Calculated properties

second transition state in the aqueous oxidation of the Si-H bond of SiH(SiH3)2-H (a cluster model of silicon) by H2O2, 3 further explicit waters, etchant at 1 mol/L, multistep oxidation; at this point: H-O forms, Si-H breaks and O-O breaks by ωB97M-V/SMD//B3LYP-D4 -> Si-H Wiberg bond order (bond to the leaving group) 0.70, intrinsic atomic orbital charge on the central Si 0.49 e, intrinsic atomic orbital charge on the leaving H -0.13 e
second intermediate in the aqueous oxidation of the Si-H bond of SiHF2-H by HO2⁻, 3 further explicit waters, etchant at 1 mol/L, multistep oxidation; at this point: adduct by ωB97M-V/SMD//B3LYP-D4 -> Si-H Wiberg bond order (bond to the leaving group) 0.86, intrinsic atomic orbital charge on the central Si 1.46 e, intrinsic atomic orbital charge on the leaving H -0.23 e, Si-O Wiberg bond order (new bond) 0.41
the second transition state in the aqueous oxidation of the Si-H bond of Si(OSiH3)(SiH3)(OH)-H (a cluster model of silicon with oxygen) by peracetic acid, 3 further explicit waters, etchant at 1 mol/L, multistep oxidation; at this point: H-O forms, Si-H breaks, O-O breaks and H transfer by ωB97M-V/SMD//B3LYP-D4 -> Si-H Wiberg bond order (bond to the leaving group) 0.59, intrinsic atomic orbital charge on the central Si 1.29 e, intrinsic atomic orbital charge on the leaving H -0.22 e
first transition state in the aqueous oxidation of the Si-H bond of SiH3-H by HO2⁻, 3 further explicit waters, etchant at 1 mol/L, multistep oxidation; at this point: Si-O forms by ωB97M-V/SMD//B3LYP-D4 -> Si-H Wiberg bond order (bond to the leaving group) 0.95, intrinsic atomic orbital charge on the central Si 0.59 e, intrinsic atomic orbital charge on the leaving H -0.16 e, Si-O Wiberg bond order (forming bond) 0.09
the first transition state in the aqueous cleavage of the Si-H bond of SiH-H on an edge of a ten-atom cage cut from silicon and capped with H, as on a (100) face (a cluster model of silicon) by HF2⁻, 3 further explicit waters, etchant at 1 mol/L, associative path; at this point: Si-F forms by ωB97M-V/SMD//B3LYP-D4 (remark: a structure keeps a stray imaginary mode; the vibrations don't confirm a saddle) -> Si-H Wiberg bond order (bond to the leaving group) 0.81, intrinsic atomic orbital charge on the central Si 0.40 e, intrinsic atomic orbital charge on the leaving H -0.26 e, Si-F Wiberg bond order (forming bond) 0.21
second transition state in the aqueous cleavage of the Si-H bond of Si(SiH3)(NH2)(OH)-H (a cluster model of silicon with nitrogen) by HF2⁻, 3 further explicit waters, etchant at 1 mol/L, associative path; at this point: Si-O forms and H transfer by ωB97M-V/SMD//B3LYP-D4 -> Si-H Wiberg bond order (bond to the leaving group) 0.82, intrinsic atomic orbital charge on the central Si 1.24 e, intrinsic atomic orbital charge on the leaving H -0.25 e, Si-O Wiberg bond order (forming bond) 0.16
the second transition state in the aqueous oxidation of the Si-H bond of Si(SiH3)F2-H (a cluster model of silicon) by H2O2, 3 further explicit waters, etchant at 1 mol/L, multistep oxidation; at this point: H-O forms, Si-H breaks, O-O breaks and H transfer by ωB97M-V/SMD//B3LYP-D4 (remark: probably too high, as this functional overestimates saddles with a long O-O bond) -> Si-H Wiberg bond order (bond to the leaving group) 0.53, intrinsic atomic orbital charge on the central Si 1.40 e, intrinsic atomic orbital charge on the leaving H -0.17 e
first transition state in the aqueous cleavage of the Si-H bond of SiH(SiH3)2-H (a cluster model of silicon) by two HF, 3 further explicit waters, etchant at 1 mol/L, its parts already together, associative path; at this point: Si-F forms and 4 H transfers by ωB97M-V/SMD//B3LYP-D4 -> Si-H Wiberg bond order (bond to the leaving group) 0.66, intrinsic atomic orbital charge on the central Si 0.43 e, intrinsic atomic orbital charge on the leaving H -0.29 e, Si-F Wiberg bond order (forming bond) 0.29